Simulation summary

Within HSE06, MnIr2Ge (Fm-3m) (remark: doubtful: it includes the strain energy of another functional's geometry) is found to have a formation energy of -0.45 eV/atom.
Ga3Al2P4As (R3m) (+1.5% biaxial strain in the (0001) plane) was studied in MS1 (remark: doubtful), where its mean electron effective mass equals 0.38 m_e.
Within PBEsol, Zn3SeTe2 (I-4m2) (remark: doubtful) is found to have a static dielectric constant of 11.5.
ScRuIn5 (P4/mmm) was studied in vdW-DF2, where its density of states within about 0.2 eV of the Fermi level equals 0.560 states/eV per atom.
In3Al2N2As3 (R3m) was studied in PBEsol, where its density of states within about 0.2 eV of the Fermi level equals 0.077 states/eV per atom.
Pb2ZrSnO6 (P4/mmm) was studied in PBEsol, where its onset of strong absorption (10 per μm) equals 3.426 eV, its reflectance at 589 nm equals 22.46 %, its refractive index at 589 nm equals 2.802, its extinction coefficient at 589 nm equals 0.000, its refractive index at 193 nm equals 2.044 and its extinction coefficient at 193 nm equals 2.109.
Ta5Sb (P2/m) was studied in r2SCAN, where its calculated band gap equals 0.00 eV.
Within AM05, Ta3Ni4 (I4/mmm) is found to have a density of states within about 0.2 eV of the Fermi level of 0.506 states/eV per atom.
Within r2SCAN+D3(BJ), NaS2TaO7 (Cmcm) is found to have a density of 4.287 g/cm³, a mean distance to the nearest neighbour of 1.680 Å, a lattice constant a of 11.03 Å, a lattice constant b of 7.459 Å, a lattice constant c of 7.160 Å and a mean distance from the Na site to its 4 nearest neighbours of 2.367 Å.
CrTi5MoN7 (R3m) was studied in BEEF-vdW, where its net magnetic moment equals 0.15 μB/atom.
Within r2SCAN, RbMgCuTe2 (I-4m2) (remark: doubtful) is found to have a hole mass (harmonic mean over directions) of 0.605 m_e.
C10H8N2S2 (P21/c) (pressure: 1 GPa) was studied in HSE06+D3, where its calculated band gap equals 3.61 eV.